Computed values

* Pb-doped 3C-SiC (F-43m) with 6.25% of the C sites substituted (3.0×10²¹ cm⁻³), ordered array of charge-neutral dopants, undoped r2SCAN cell parameters, dopant point group -43m: r2SCAN meta-GGA (remark: not checked against measurements) average bond length around Pb 2.301 Å, distance of Pb from the ideal lattice position 0.00 Å, average nearest-neighbor distance of the replaced atom in the undoped crystal 1.887 Å